Calculated properties

Zn2SiO4 (space group I-42d), (101) surface; r2SCAN meta-GGA; surface energy: 1.1 J/m²